DFT results

According to r2SCAN, PrCuGe2 in No. 63 has an elastic constant C44 of 52.2 GPa, an elastic constant C55 of 58.5 GPa and an elastic constant C66 of 55.3 GPa.

According to r2SCAN, La2Si2O7 in P1 has an elastic constant C24 of -20.1 GPa, an elastic constant C25 of 0.8 GPa, an elastic constant C26 of -10.7 GPa, an elastic constant C34 of 8.4 GPa, an elastic constant C35 of -2.1 GPa and an elastic constant C36 of -7.2 GPa.

At the r2SCAN level, KEuMo2O8 in P-1 shows an elastic constant C24 of -5.4 GPa, an elastic constant C25 of 4.3 GPa, an elastic constant C26 of -1.0 GPa, an elastic constant C34 of -2.9 GPa, an elastic constant C35 of 5.9 GPa and an elastic constant C36 of -4.1 GPa.

At the r2SCAN+rVV10 level, Ca3MgTe4 in No. 123 shows an elastic constant C11 of 77.9 GPa, an elastic constant C12 of 33.1 GPa, an elastic constant C13 of 17.6 GPa, an elastic constant C33 of 97.1 GPa, an elastic constant C44 of 22.3 GPa and an elastic constant C66 of 40.2 GPa.

According to r2SCAN, LiBeP in No. 129 has an elastic constant C11 of 181 GPa, an elastic constant C12 of 7.0 GPa, an elastic constant C13 of 22.8 GPa, an elastic constant C33 of 119 GPa, an elastic constant C44 of 44.1 GPa and an elastic constant C66 of 22.1 GPa.

At the r2SCAN level, MgAuGa2 in Cmcm shows an elastic constant C11 of 135 GPa, an elastic constant C12 of 45.5 GPa, an elastic constant C13 of 83.5 GPa, an elastic constant C22 of 162 GPa, an elastic constant C23 of 69.2 GPa and an elastic constant C33 of 92.5 GPa.

At the r2SCAN level, Cu5Au4Zn in No. 12 shows an elastic constant C44 of 51.6 GPa, an elastic constant C55 of 25.8 GPa, an elastic constant C66 of 44.4 GPa, an elastic constant C15 of 12.0 GPa, an elastic constant C25 of 5.4 GPa and an elastic constant C35 of -18.6 GPa.

At the r2SCAN+U level, MgFe2NbO6 in No. 1 shows an elastic constant C44 of 63.9 GPa, an elastic constant C55 of 69.3 GPa, an elastic constant C66 of 79.6 GPa, an elastic constant C14 of -6.3 GPa, an elastic constant C15 of -15.2 GPa and an elastic constant C16 of 2.7 GPa.

At the r2SCAN level, CsIn(HPO4)2 in P-1 shows an elastic constant C44 of 30.1 GPa, an elastic constant C55 of 22.2 GPa, an elastic constant C66 of 26.8 GPa, an elastic constant C14 of 2.6 GPa, an elastic constant C15 of 1.6 GPa and an elastic constant C16 of 3.3 GPa.

According to r2SCAN+rVV10, C2H7GdO8S in No. 2 has an elastic constant C44 of 14.0 GPa, an elastic constant C55 of 30.1 GPa, an elastic constant C66 of 24.8 GPa, an elastic constant C14 of 0.2 GPa, an elastic constant C15 of 0.6 GPa and an elastic constant C16 of 0.1 GPa.

At the r2SCAN level, Ba4SrB3N6 in No. 229 shows an elastic constant C11 of 115 GPa, an elastic constant C12 of 54.5 GPa and an elastic constant C44 of 27.3 GPa.

According to r2SCAN, Hf3Ni2Pt2As4 in No. 6 has an elastic constant C44 of 66.1 GPa, an elastic constant C55 of 40.6 GPa, an elastic constant C66 of 61.2 GPa, an elastic constant C15 of -15.7 GPa, an elastic constant C25 of -22.6 GPa and an elastic constant C35 of -24.0 GPa.

At the r2SCAN level, LaNi5P3 in No. 63 shows an elastic constant C11 of 275 GPa, an elastic constant C12 of 98.3 GPa, an elastic constant C13 of 127 GPa, an elastic constant C22 of 325 GPa, an elastic constant C23 of 115 GPa and an elastic constant C33 of 283 GPa.

At the r2SCAN level, LaMgAgGa in No. 216 shows an elastic constant C11 of 88.0 GPa, an elastic constant C12 of 47.4 GPa and an elastic constant C44 of 25.5 GPa.

According to r2SCAN+rVV10, Sc5Sb4Te in No. 87 has an elastic constant C16 of 19.3 GPa.

At the r2SCAN level, Ti9In2Ga in No. 123 shows an elastic constant C11 of 111 GPa, an elastic constant C12 of 103 GPa, an elastic constant C13 of 91.3 GPa, an elastic constant C33 of 119 GPa, an elastic constant C44 of 84.8 GPa and an elastic constant C66 of 81.8 GPa.